{"compound": "Mo self-diffusion along the Σ9 (114)[1-10] symmetric tilt grain boundary in bcc Mo", "method": "PBEsol", "remark": "the same calculation in r2SCAN missed its lab check", "Em^vac along [1-10] for Mo [eV]": 1.02, "Em^vac along [22-1] for Mo [eV]": 1.02, "activation energy for Mo self-interstitial migration along [1-10] [eV]": 0.47, "activation energy for Mo self-interstitial migration along [22-1] [eV]": 0.80}